formula	system	method	remark	isotropic ¹⁷O hyperfine coupling a [MHz]	axial ¹⁷O hyperfine coupling b (A∥ = a + 2b) [MHz]
low quartz (O2Si)	Fe dopant on a Si site (Fe(Si)), charge 0, spin 2, about C2 symmetry, nucleus: O with 2 Si at 1.61 Å, 3.97 Å from the atom with the most spin, mean of 2 alike	r2SCAN on HSE06 geometries	in a test radical the isotropic part was over 25% off the all-electron value	-0.62	-0.27